Computed values

According to r²SCAN shifted to the HSE06 gap + SOC, CsRbMgPb (P21/m) has a calculated onset above band gap of 0.36 eV, an onset of direct absorption at 10 per μm of 1.19 eV, a direct absorption at 589 nm of 56 per μm and an efficiency of an ideal solar cell 0.5 μm thick by direct absorption of 1.4 %. At the r²SCAN+rVV10 shifted to the HSE06 gap level, CsAsP2Se7 (C2, #5) shows a calculated onset above band gap of 0.37 eV, an onset of direct absorption at 10 per μm of 2.52 eV, a direct absorption at 589 nm of 0.00 per μm and an efficiency of an ideal solar cell 0.5 μm thick by direct absorption of 12.7 %. According to r²SCAN shifted to the HSE06 gap, HgAg2SiSeS3 (Cm, #8) has a calculated onset above band gap of 0.26 eV, an onset of direct absorption at 10 per μm of 2.70 eV, a direct absorption at 589 nm of 4.2 per μm and an efficiency of an ideal solar cell 0.5 μm thick by direct absorption of 23.9 %. According to r²SCAN+rVV10 shifted to the HSE06 gap, SnAgNa2Cl8 (P-1, #2) has a calculated onset above band gap of 0.04 eV, an onset of direct absorption at 10 per μm of 1.65 eV, a direct absorption at 589 nm of 2.6 per μm and an efficiency of an ideal solar cell 0.5 μm thick by direct absorption of 21.1 %. At the r²SCAN+rVV10 shifted to the HSE06 gap level, AgLaTe2 (P2_1/c, #14) shows a calculated onset above band gap of 0.18 eV, an onset of direct absorption at 10 per μm of 2.36 eV, a direct absorption at 589 nm of 1.2 per μm and an efficiency of an ideal solar cell 0.5 μm thick by direct absorption of 19.8 %. At the r²SCAN shifted to the HSE06 gap level, Bi2Pt4Ti3Sb2 (I-42m, #121) shows a calculated onset above band gap of 0.69 eV, an onset of direct absorption at 10 per μm of 1.84 eV, a direct absorption at 589 nm of 30 per μm and an efficiency of an ideal solar cell 0.5 μm thick by direct absorption of 14.3 %. At the r²SCAN shifted to the HSE06 gap level, YBi2O4Br (P4/mmm) shows a calculated onset above band gap of 0.78 eV, an onset of direct absorption at 10 per μm of 4.31 eV, a direct absorption at 589 nm of 0.00 per μm and an efficiency of an ideal solar cell 0.5 μm thick by direct absorption of 3.1 %. At the r²SCAN+U shifted to the HSE06 gap level, Ni2Mn3WP6O24 (P1, #1) shows a calculated onset above band gap of 0.05 eV, an onset of direct absorption at 10 per μm of 2.47 eV, a direct absorption at 589 nm of 0.87 per μm and an efficiency of an ideal solar cell 0.5 μm thick by direct absorption of 25.9 %. According to r²SCAN shifted to the HSE06 gap + SOC, Sr2ZnBiP (P21/m) has a calculated onset above band gap of 0.26 eV, an onset of direct absorption at 10 per μm of 1.61 eV, a direct absorption at 589 nm of 31 per μm and an efficiency of an ideal solar cell 0.5 μm thick by direct absorption of 20.2 %. According to r²SCAN shifted to the HSE06 gap + SOC, BiSnO2F (P21/m) has a calculated onset above band gap of 0.48 eV, an onset of direct absorption at 10 per μm of 2.90 eV, a direct absorption at 589 nm of 0.00 per μm and an efficiency of an ideal solar cell 0.5 μm thick by direct absorption of 6.8 %. At the r²SCAN+rVV10 shifted to the HSE06 gap level, Rh3Cs2S4 (Fmmm, #69) shows a calculated onset above band gap of 0.78 eV, an onset of direct absorption at 10 per μm of 2.46 eV, a direct absorption at 589 nm of 1.7 per μm and an efficiency of an ideal solar cell 0.5 μm thick by direct absorption of 12.9 %. At the r²SCAN+rVV10 shifted to the HSE06 gap level, Sn3SrTe4 (Cmmm, #65) shows a calculated onset above band gap of 0.19 eV, an onset of direct absorption at 10 per μm of 1.21 eV, a direct absorption at 589 nm of 68 per μm and an efficiency of an ideal solar cell 0.5 μm thick by direct absorption of 13.3 %. At the r²SCAN+rVV10 shifted to the HSE06 gap level, Cs2PoI4 (I4/mmm, #139) shows a calculated onset above band gap of 1.12 eV, an onset of direct absorption at 10 per μm of 3.45 eV, a direct absorption at 589 nm of 0.00 per μm and an efficiency of an ideal solar cell 0.5 μm thick by direct absorption of 6.5 %. At the r²SCAN+rVV10 shifted to the HSE06 gap level, AuTl2AsBr6 (P1, #1) shows a calculated onset above band gap of 0.63 eV, an onset of direct absorption at 10 per μm of 3.43 eV, a direct absorption at 589 nm of 0.00 per μm and an efficiency of an ideal solar cell 0.5 μm thick by direct absorption of 4.8 %. At the r²SCAN shifted to the HSE06 gap level, ScYN2 (P4/mmm, #123) shows a calculated onset above band gap of 0.31 eV, an onset of direct absorption at 10 per μm of 1.75 eV, a direct absorption at 589 nm of 17 per μm and an efficiency of an ideal solar cell 0.5 μm thick by direct absorption of 24.1 %. At the r²SCAN+rVV10 shifted to the HSE06 gap level, C14H11FN2O3 (Cc, #9) shows a calculated onset above band gap of 0.00 eV, an onset of direct absorption at 10 per μm of 2.58 eV, a direct absorption at 589 nm of 0.00 per μm and an efficiency of an ideal solar cell 0.5 μm thick by direct absorption of 11.4 %. At the r²SCAN+U+rVV10 shifted to the HSE06 gap level, VK2Br4Cl2 (C2/m, #12) shows a calculated onset above band gap of 0.33 eV, an onset of direct absorption at 10 per μm of 2.30 eV, a direct absorption at 589 nm of 0.77 per μm and an efficiency of an ideal solar cell 0.5 μm thick by direct absorption of 17.6 %. According to r²SCAN+rVV10 shifted to the HSE06 gap, BiRbCs (R3m, #160) has a calculated onset above band gap of 0.23 eV, an onset of direct absorption at 10 per μm of 1.76 eV, a direct absorption at 589 nm of 26 per μm and an efficiency of an ideal solar cell 0.5 μm thick by direct absorption of 9.6 %. According to r²SCAN shifted to the HSE06 gap, Na2LiP (P63/mmc) has a calculated onset above band gap of 0.07 eV, an onset of direct absorption at 10 per μm of 2.67 eV, a direct absorption at 589 nm of 2.6 per μm and an efficiency of an ideal solar cell 0.5 μm thick by direct absorption of 27.5 %. At the r²SCAN+rVV10 shifted to the HSE06 gap level, SnAg2Te3 (Cmc2_1, #36) shows a calculated onset above band gap of 0.06 eV, an onset of direct absorption at 10 per μm of 1.38 eV, a direct absorption at 589 nm of 18 per μm and an efficiency of an ideal solar cell 0.5 μm thick by direct absorption of 18.9 %. At the r²SCAN+rVV10 shifted to the HSE06 gap level, MnBi6Se10 (R-3m, #166) shows a calculated onset above band gap of 0.48 eV, an onset of direct absorption at 10 per μm of 1.89 eV, a direct absorption at 589 nm of 18 per μm and an efficiency of an ideal solar cell 0.5 μm thick by direct absorption of 20.6 %. At the r²SCAN+rVV10 shifted to the HSE06 gap level, TlRbS4 (P1, #1) shows a calculated onset above band gap of 0.13 eV, an onset of direct absorption at 10 per μm of 2.75 eV, a direct absorption at 589 nm of 0.00 per μm and an efficiency of an ideal solar cell 0.5 μm thick by direct absorption of 9.9 %. At the r²SCAN shifted to the HSE06 gap + SOC level, Pb3Na2S4 (C2/m, #12) shows a calculated onset above band gap of 0.03 eV, an onset of direct absorption at 10 per μm of 2.24 eV, a direct absorption at 589 nm of 6.9 per μm and an efficiency of an ideal solar cell 0.5 μm thick by direct absorption of 25.3 %. According to r²SCAN+rVV10 shifted to the HSE06 gap, CaSnSe2 (P4/nmm) has a calculated onset above band gap of 0.01 eV and an onset of direct absorption at 10 per μm of 1.41 eV. At the r²SCAN+rVV10 shifted to the HSE06 gap level, Mo2WTe2Se4 (P3m1, #156) shows a calculated onset above band gap of 0.67 eV, an onset of direct absorption at 10 per μm of 1.66 eV, a direct absorption at 589 nm of 24 per μm and an efficiency of an ideal solar cell 0.5 μm thick by direct absorption of 15.8 %. At the r²SCAN+U shifted to the HSE06 gap level, CoNiY2O6 (R-3, #148) shows a calculated onset above band gap of 0.32 eV, an onset of direct absorption at 10 per μm of 2.25 eV, a direct absorption at 589 nm of 1.9 per μm and an efficiency of an ideal solar cell 0.5 μm thick by direct absorption of 17.1 %. According to r²SCAN+U shifted to the HSE06 gap, NiFe5P6O24 (P1, #1) has a calculated onset above band gap of 0.01 eV, an onset of direct absorption at 10 per μm of 1.48 eV, a direct absorption at 589 nm of 6.3 per μm and an efficiency of an ideal solar cell 0.5 μm thick by direct absorption of 31.6 %. At the r²SCAN shifted to the HSE06 gap level, ScMg2LiS4 (P2/m, #10) shows a calculated onset above band gap of 0.48 eV, an onset of direct absorption at 10 per μm of 3.90 eV, a direct absorption at 589 nm of 0.00 per μm and an efficiency of an ideal solar cell 0.5 μm thick by direct absorption of 7.3 %. At the r²SCAN+rVV10 shifted to the HSE06 gap level, Ag2CeBr8 (C2/m, #12) shows a calculated onset above band gap of 0.21 eV, an onset of direct absorption at 10 per μm of 2.61 eV, a direct absorption at 589 nm of 0.15 per μm and an efficiency of an ideal solar cell 0.5 μm thick by direct absorption of 17.4 %. At the r²SCAN+rVV10 shifted to the HSE06 gap level, Rb2CsOCl (Amm2, #38) shows a calculated onset above band gap of 0.28 eV, an onset of direct absorption at 10 per μm of 4.63 eV, a direct absorption at 589 nm of 1.1 per μm and an efficiency of an ideal solar cell 0.5 μm thick by direct absorption of 18.1 %. According to r²SCAN+rVV10 shifted to the HSE06 gap, CaPbSn2S4 (P2/m) has a calculated onset above band gap of 0.22 eV, an onset of direct absorption at 10 per μm of 1.71 eV, a direct absorption at 589 nm of 23 per μm and an efficiency of an ideal solar cell 0.5 μm thick by direct absorption of 7.1 %. According to r²SCAN+rVV10 shifted to the HSE06 gap, ScBiTe3 (R3m, #160) has a calculated onset above band gap of 0.15 eV, an onset of direct absorption at 10 per μm of 1.70 eV, a direct absorption at 589 nm of 35 per μm and an efficiency of an ideal solar cell 0.5 μm thick by direct absorption of 28.2 %.